[LAK ΔSCF on r2SCAN geometries] TiN(001)/m-ZrO2(010)/TiN(001) stack with 5.5 extra O atoms per nm², Ti atom (bonded to 3 O at 1.91 to 2.14 Å and 4 N at 2.07 to 2.58 Å; bonded to the added O; 0.4 Å outside the electrode's outer plane) at O on N's site (in the electrode's outer plane) in a stack (remark: atoms' shifts narrowly missed their lab check; one small model of the interface): change in the same atom's Ti 2p binding energy on introducing the defect = 0.01 eV
[r2SCAN ΔSCF] ordered Hf0.5Zr0.5O2 in Pc, #7, Y–Ti complex (Y(Zr)–Ti(Hf)), polar orthorhombic phase, Hf and Zr in alternate (001) planes, charge -1, atom: Ti with 7 O at 1.87 to 2.43 Å, part of the defect (remark: such values missed their lab check, which had only other elements): Ti 2p core-level shift with respect to Ti_Hf in the 0 charge state = -0.26 eV, initial-state Ti 2p binding-energy shift with respect to the Ti_Hf defect with charge 0 = -0.34 eV, Ti 2p XPS shift due to final-state effects (referenced to titanium substituting for hafnium in the 0 charge state) = 0.08 eV
[HSE06 ΔSCF on r2SCAN geometries] rutile TiO2, H–vacancy complex (H(i)–V(O)), charge +1, atom: Ti with 5 O at 1.87 to 1.94 Å and 1 H at 2.11 Å, 2.1 Å from the defect (remark: such values missed their lab check, which had only other elements; the H fills the vacancy): Ti 2p core-level shift relative to the perfect crystal = -0.25 eV
[HSE06 ΔSCF on r2SCAN geometries] wurtzite AlN, Ti–Ga complex (Ti(Al)–Ga(Al)), charge +1, atom: Ti with 4 N at 1.92 Å, part of the defect (remark: such values missed their lab check, which had only other elements): Ti 2p core-level shift with respect to Ti_Al in the +1 charge state = -0.04 eV